| Crystal | System | Functional | Remark | ΔE<sub>B</sub>(Ga 2p) with respect to the pristine-film Ga average [eV] |
|---|---|---|---|---|
| amorphous InGaZnO4 of low density (5.53 g/cm³) | Ga atom (with a share of the trapped electrons; neighbours O at 1.88, 1.91 and 1.93 Å; nearest metal In at 2.62 Å; 3.0 Å from the defect) at interstitial H (charge -1; as a hydroxyl; nearest metals Ga at 2.6 Å, Ga at 2.7 Å, Zn at 2.8 Å, In at 2.9 Å and In at 3.0 Å) | r²SCAN ΔSCF | not checked against measurements; a learned potential made the glass; metals trap two of the electrons, and in HSE06 such forms are almost never as stable as charge +1; includes a lasting rearrangement of the glass; without the cell's charged background, about 0.2 eV higher per unit of positive charge | -0.30 |